Computed values

[DFT-r2SCAN] orthorhombic RbLiO (space group Pnma, No. 62): E_form = -1.52 eV/atom
[DFT-r2SCAN] trigonal La2PtGe3 (space group P-3m1, No. 164): E_form = -1.06 eV/atom
[DFT-r2SCAN] trigonal Sc2In4O9 (space group P-3c1, No. 165): E_form = -2.48 eV/atom
[DFT-r2SCAN] Zr2TlC MAX phase: E_form = -0.75 eV/atom
[r²SCAN+rVV10] orthorhombic BaCdS2 (space group Pmc21, No. 26): E_form = -1.60 eV/atom
[r²SCAN+rVV10] orthorhombic NaB3S5 (space group Pna21, No. 33): E_form = -0.67 eV/atom
[r²SCAN+U] Cs3Fe2F9 (space group P63/mmc): E_form = -2.89 eV/atom
[DFT-r2SCAN] CrB-type TaB: E_form = -0.88 eV/atom
[DFT-HSE06] monoclinic CsLi2(OH)3 (space group P21/m, No. 11): E_form = -1.52 eV/atom
[r²SCAN+rVV10] rock-salt SrO (space group Fm-3m, No. 225): E_form = -3.04 eV/atom; vs experiment: formation enthalpy -141.1 kcal/mol (298 K)
[DFT-HSE06] monoclinic CaFeO3 (space group P21/c, No. 14): E_form = -2.06 eV/atom
[r²SCAN+U] LiMnVO4 (space group Cmcm): E_form = -2.38 eV/atom